Crystal, Functional, Energy change from the start [eV]
"Si: silicon with 2 Pd and 1 H added, in charge state −1, structure 55b03f", PBEsol, 0.40